Calculations on a Fe interstitial in monoclinic hafnium oxide [P2<sub>1</sub>/c] (charge +3, spin 3/2, about Ci symmetry, nucleus: O with 4 Hf at 2.16 to 2.28 Å, 2.58 Å from the atom with the most spin, mean of 2 alike) with DD-PBE0 on HSE06 geometries yield an isotropic ¹⁷O hyperfine coupling a of -5.08 MHz, an axial ¹⁷O hyperfine coupling b (A∥ = a + 2b) of -2.11 MHz, a quadrupole coupling eQVzz/h of ¹⁷O of 1.38 MHz and a net spin on the atom (in its Voronoi cell) of 0.028 electrons.

Calculations on an Ir interstitial in α-quartz silica [P3<sub>2</sub>21] (charge +1, spin 1, about C2 symmetry, nucleus: O with 2 Si at 1.66 to 1.67 Å and 1 Ir at 2.08 Å, 2.08 Å from the atom with the most spin, mean of 2 alike) with DFT-HSE06 yield an isotropic ¹⁷O hyperfine coupling a of -0.08 MHz, an axial ¹⁷O hyperfine coupling b (A∥ = a + 2b) of -0.77 MHz, a quadrupole coupling eQVzz/h of ¹⁷O of 5.84 MHz, a field-gradient asymmetry η of 0.51, a net spin on the atom (in its Voronoi cell) of 0.009 electrons and a net p spin on the atom (in its PAW sphere) of -0.004 electrons.